Task: estimate the PET-OMAD-S (machine-learned potential) result for MgZr2Pt (space group P4mm, no. 99).
Answer: C44 70.07 GPa, Poisson's ratio (Voigt–Reuss–Hill average) 0.292, speed of sound (longitudinal, polycrystalline) 4.203 km/s, polycrystalline transverse sound velocity 2.277 km/s and θD from elastic constants 281.3 K

Task: estimate the SevenNet-l3i5 (machine-learned potential) result for Ir3SeSTe4 (space group Cm, no. 8).
Answer: polycrystalline transverse sound velocity 1.522 km/s and θD from elastic constants 180.0 K

Q: What does r2SCAN give for the (101) surface of Ru2NiAl3 (space group P4/mmm) (8.4 Å film)?
A: The density of states within about 0.2 eV of the Fermi energy is 0.605 states/eV per atom.

Q: What does PBEsol give for the (100) surface of Ti3GaN (space group P4/mbm) (5.7 Å film)?
A: The WF is 2.86 eV.

Q: What does r2SCAN+D3(BJ)-ATM give for Zn2GeO4 (space group R-3, no. 148)?
A: The formation energy from the elements is -1.75 eV per atom.

Q: What does PBEsol give for AgGaSTe (space group I212121) (remark: doubtful)?
A: The hole effective mass (harmonic mean over directions) is 0.169 m0.

Task: estimate the HSE06+D3(BJ) result for Mo5S7SeTe2 (space group Cm).
Answer: computed bandgap 1.29 eV

Task: estimate the vdW-DF2 result for a Ti-on-Hf substitution (Ti_Hf) in HfPd3 (space group Pm-3m, no. 221) (1/8 substitution) (remark: doubtful).
Answer: electron spin polarization in an energy window around EF 37.77 %, net spin magnetic moment per cell 0.896 μB and maximum local spin moment 0.779 μB

Task: estimate the LDA result for a (11-20)-oriented surface of InCrO2 (space group R-3m, no. 166) (9.0 Å thick film).
Answer: WF 4.07 eV

Task: estimate the r2SCAN result for a (1 0 0)-oriented surface of TiNb3C2N2 (space group I4/mmm, no. 139) (6.6 Å thick film).
Answer: specific surface energy 1.50 J/m2

Q: What does BEEF-vdW give for Fe substituting for Ir in SrCa2LaIr (space group P2/m) (1 in 6) (remark: doubtful: it includes the strain energy of another functional's geometry)?
A: The substitution energy is 2.46 eV.

Q: What does optB88-vdW give for the (110) surface of La2AsSe (space group P4/mmm) (6.1 Å film)?
A: The density of states within about 0.2 eV of the Fermi energy is 0.460 states/eV per atom.

Q: What does SevenNet-0 (machine-learned potential) give for a (0 1 0)-oriented surface of Ba2SeTe (space group Pmmn, no. 59) (6.8 Å thick film)?
A: The specific surface energy is 0.19 J/m2.

Task: estimate the PBEsol result for Zr substituting for Bi in Ba2LuBiO6 (space group R-3) (1 in 4).
Answer: net spin magnetic moment per cell 0.999 μB and maximum local spin moment 0.105 μB

Task: estimate the PBEsol result for Y substituting for Hf in ScHfP2 (space group I41/amd) (1 in 8).
Answer: density of states within about 0.4 eV of the Fermi energy 0.300 states/eV per atom

Task: estimate the r2SCAN result for a (1 1 0)-oriented surface of IrGe2 (space group Fm-3m, no. 225) (8.4 Å thick film).
Answer: mean nearest-neighbor separation 2.511 Å, slab thickness d between the centres of the outermost atoms 6.188 Å and minimum distance between any two atoms 2.492 Å

Task: estimate the HSE06 result for Au substituting for Pt (site 1 of 2) in D024 TiPt3 (space group P63/mmc) (2.78% Au).
Answer: density of states within about 0.4 eV of the Fermi energy 0.271 states/eV per atom

Task: estimate the r2SCAN result for Se substituting for S (next to 2 Cu and 2 Zr) in a sheet of Cu2ZrS3 (1 in 18).
Answer: cell length a 3.662 Å, unit cell dimension b 11.00 Å, vertical height h between the lowest and highest atoms 3.202 Å, average nearest-neighbor distance at the 4-coordinate dopant site 2.567 Å and relative change in area per atom 0.282 %

Task: estimate the r2SCAN result for the (100) surface of Ta4Cr (space group I4/m) (7.2 Å film).
Answer: density of states within about 0.2 eV of the Fermi energy 1.054 states/eV per atom

Task: estimate the r2SCAN+SOC result for a (0 0 1)-oriented surface of NdAsO4 (space group I41/a, no. 88) (5.7 Å thick film).
Answer: magnetic moment per atom 0.50 μB/atom

Task: estimate the SCAN+rVV10 result for the (11-20) surface of FeCoPt (space group P-6m2) (10.2 Å film).
Answer: WF 4.94 eV

Q: What does optB88-vdW give for a (1 0 1)-oriented surface of TaAl (space group I41/amd, no. 141) (10.7 Å thick film)?
A: The density of states within about 0.2 eV of the Fermi energy is 0.675 states/eV per atom.

Task: estimate the HSE06 result for TaSi6C7 (space group R3m).
Answer: formation energy from the elements -0.18 eV per atom

Q: What does WC give for Ga substituting for Si (site 3 of 4) in SnGeSi4N8 (space group Pm) (1 in 8) (remark: doubtful: the moment doesn't fit the electron count, so bands are partly filled on this k-mesh)?
A: The net spin magnetic moment per cell is 0.670 μB and the maximum local spin moment is 0.099 μB.